Calculated properties

adsorbate-free Ru (0001) facet, Co atom (bonded to 10 C) of intact adsorbed CoCp2, areal coverage of 0.99 per square nanometer
functional: r2SCAN ΔSCF on r2SCAN+rVV10 geometries
remark: its lab check passed, but had no case like this; may be in another magnetic state; its calibration, in a metal, may not carry over; less sure for a transition metal in a compound
core-level Co 2p3/2 binding energy (from the Fermi level, calibrated to one measured line): 778.25 eV

gaseous SbOBr2, name: dibromooxoantimony
functional: G0W0@ωB97X-D3(BJ)//ωB97X-D3(BJ)
remark: not checked against measurements
binding energy of occupied level 1 (counted from the highest, with levels of like energy grouped): 10.4 eV
binding energy of occupied level 2 (counted from the highest, with levels of like energy grouped): 10.9 eV
binding energy of occupied level 3 (counted from the highest, with levels of like energy grouped): 11.0 eV
binding energy of occupied level 4 (counted from the highest, with levels of like energy grouped): 11.1 eV
binding energy of occupied level 5 (counted from the highest, with levels of like energy grouped): 11.4 eV
binding energy of occupied level 6 (counted from the highest, with levels of like energy grouped): 11.7 eV

SiCl$_2$N(CH$_3$)$_2$(ads) on HfSi(210) (Si-term., b < c < a)
functional: rev-vdW-DF2
remark: some starts fell apart, so it may be short-lived
net Bader charge on the adsorbate: -0.79 e
work function change on adsorption (one adsorbate per 1.07 nm²): 0.02 eV
highest harmonic wavenumber of the adsorbate: 3035 cm-1

aqueous Si-OH at a bridgehead of the cage Si(OSiH2O)3SiH, reactant, before attack at the bond written as a dash
functional: B3LYP-D4/C-PCM
Si-O distance (bond to the leaving group): 1.620 Å